HfNiRu2B (space group P4/mmm)
functional: r2SCAN meta-GGA
abs(CQ) for Ni: 7.24 MHz
highest nuclear quadrupole resonance frequency of nickel: 3.62 MHz
principal component of the electric field gradient at the ruthenium site: 8.92 ×10²¹ V/m²
η of the EFG at Ru: 0.59
abs(CQ) for Ru: 99.2 MHz
highest nuclear quadrupole resonance frequency of ruthenium: 28.1 MHz